Computed values

## MnI2 (manganous iodide) (space group P-3m1)
r2SCAN+U+rVV10 results
mean phonon frequency (Mn): 127 cm-1
mean phonon frequency (I): 82 cm-1

## ZnBeS2 (space group Pmn2_1)
r²SCAN results
rms displacement at 298 K (S, a): 0.080 Å
rms displacement at 298 K (S, b): 0.078 Å
rms displacement at 298 K (S, c): 0.080 Å

## La2Rh2In (space group P4/mbm)
r²SCAN results
highest mode slope: 2.2 cm-1/GPa
highest mode Gruneisen parameter: 1.30
least Gruneisen parameter of modes from 50 cm-1: 1.0
bulk modulus: 85 GPa

## ZnAu2(CN)8·8H2O (space group P-1), holes
HSE06 + spin-orbit coupling results
remark: The holes are so heavy that they may hop rather than move in bands, which the calculation assumes
Seebeck coefficient at 300 K (doping 1e+18 per cm³): 715 μV/K
Seebeck coefficient at 300 K (doping 1e+19 per cm³): 517 μV/K
Seebeck coefficient at 300 K (doping 1e+20 per cm³): 317 μV/K
Seebeck coefficient at 300 K (doping 1e+21 per cm³): 98 μV/K

## BaRh3Ge2 (space group P6/mmm)
r²SCAN results
percent change of axes for 1 percent of volume (a): 0.42
percent change of axes for 1 percent of volume (c): 0.17

## B2S2O9 (space group C2), holes
HSE06 + spin-orbit coupling results
Seebeck coefficient at 300 K (doping 1e+18 per cm³): 695 μV/K
Seebeck coefficient at 300 K (doping 1e+19 per cm³): 497 μV/K
Seebeck coefficient at 300 K (doping 1e+20 per cm³): 303 μV/K
Seebeck coefficient at 300 K (doping 1e+21 per cm³): 134 μV/K

## Ba2MgAsP (space group Cmc2_1), holes
r2SCAN + spin-orbit coupling results
remark: The undoped crystal's own electrons and holes change the coefficient by 10 μV/K or more up to 10¹⁸ per cm³ at 900 K, and the second set's often at heavier doping and lower temperature too. Those values hang on the gap, and on giving electrons and holes the same relaxation time. r2SCAN usually makes a gap too narrow. HSE06 gives these bands a gap of 1.37 eV
Seebeck coefficient at 600 K (doping 1e+18 per cm³): 573 μV/K
Seebeck coefficient at 600 K (doping 1e+19 per cm³): 376 μV/K
Seebeck coefficient at 600 K (doping 1e+20 per cm³): 195 μV/K
Seebeck coefficient at 600 K (doping 1e+21 per cm³): 67 μV/K

## Lu3TaO7 (space group C222_1)
r²SCAN results
strongest infrared line: 307 cm-1
strongest infrared line's intensity: 1100 km/mol
total infrared intensity: 11151 km/mol
highest polar longitudinal frequency: 913 cm-1

## MnScGaS4 (space group Pnma), at 300 K
r²SCAN results
lattice thermal conductivity (a): 2.3 W/(m K)
lattice thermal conductivity (b): 3.4 W/(m K)
lattice thermal conductivity (c): 3.6 W/(m K)

## Na2Sb2(C2O4)F6 (space group C2/c), electrons
HSE06 + spin-orbit coupling results
remark: The electrons are so heavy that they may hop rather than move in bands, which the calculation assumes
Seebeck coefficient at 900 K (doping 1e+18 per cm³): -784 μV/K
Seebeck coefficient at 900 K (doping 1e+19 per cm³): -585 μV/K
Seebeck coefficient at 900 K (doping 1e+20 per cm³): -386 μV/K
Seebeck coefficient at 900 K (doping 1e+21 per cm³): -183 μV/K

## O3-NaRhO2
r²SCAN results
formation energy: -1.4 eV per atom

## LiInRh4O8 (space group F-43m), 600 K
r²SCAN results
cubic forces at classical thermal displacements percent of harmonic: 21
four phonon percent of heat carrying phonons scattering: 9
tunnelling percent of conductivity: 3